{"formula": "CaNiAl4", "sg": "Pmma", "xc": "r2SCAN meta-GGA", "abs. cross section per particle volume (small sphere in water, 400–700 nm) [μm²/μm³]": 9.5, "abs. cross section per particle volume (small sphere in water, 700–1350 nm) [μm²/μm³]": 2.4}
{"formula": "In1 Pd2 Th2", "sg": "P4/mbm, no. 127", "xc": "r2SCAN meta-GGA", "abs. cross section per particle volume (small sphere in water, 400–700 nm) [μm²/μm³]": 17, "abs. cross section per particle volume (small sphere in water, 700–1350 nm) [μm²/μm³]": 5.1}